First-principles data

formula  symmetry  functional  result
ScIr2Ga  Fm-3m  LDA  frequency of the lowest Γ-point optical mode (negative values denote imaginary frequencies) 161.7 1/cm
triclinic NaBr3  P-1, #2  r²SCAN+SOC  volume per atom 33.4 Å3/atom
tetragonal RuCu8  I4/mmm, #139  r²SCAN  heat of formation 0.13 eV per atom
Ag3Te2  P4mm  SCAN  volume per atom 24.4 Å3/atom